With DFT-r2SCAN, we obtain for AsCoRuSb3 (space group C2/m) a calculated band gap of 0.27 eV.
With DFT-HSE06, we obtain for Ca7Zr3Sb2O18 (space group P3) a calculated band gap of 5.57 eV.
With HSE06+D3, we obtain for BiBrSe (space group Pnma) a calculated band gap of 2.12 eV. Experiment gives BiBrSe (Pnma) an optical gap of 1.5 eV (light polarised E parallel to c).
Calculations on (SO2)(SOF2) (space group P1) with r²SCAN+D4 yield a calculated band gap of 3.52 eV.
With DFT-r2SCAN, we obtain for InGa3O3N2 (space group P63mc) a calculated band gap of 1.54 eV.
With DFT-HSE06, we obtain for CsLuO2 (space group R-3m) a calculated band gap of 3.79 eV.
Calculations on Ba18Dy7Ga5O36 (space group P-3) with DFT-HSE06 (remark: 4f levels left out) yield a calculated band gap of 4.91 eV.
Calculations on Li3BiO3 (space group P-3) with DFT-HSE06 yield a calculated band gap of 4.20 eV.
Calculations on ZrIrSn (space group F-43m) with DFT-r2SCAN yield a calculated band gap of 0.00 eV.
With DFT-HSE06, we obtain for F3O3PSr2 (space group P1) a calculated band gap of 7.16 eV.
With DFT-r2SCAN, we obtain for Ta5Si3N (space group P63/mcm) a calculated band gap of 0.00 eV.
Calculations on cubic perovskite F3RbV with DFT-HSE06 yield a calculated band gap of 4.19 eV.
With DD-RSH-CAM, we obtain for Na2O (space group Fm-3m) a calculated band gap of 5.77 eV.
With r²SCAN+rVV10, we obtain for Br2Cl2Cs2Sr (space group I4/mmm) a calculated band gap of 5.12 eV.
Calculations on Ag2PS3 (space group C2/m) with r²SCANh yield a calculated band gap of 2.63 eV.
Calculations on HI2W (space group Cmcm) with r²SCAN+U+rVV10 yield a calculated band gap of 2.55 eV.